First-principles data

At the DFT (r2SCAN) level, tetragonal In5PSb4 in I-4, no. 82 shows a calculated bandgap energy of 0.17 eV.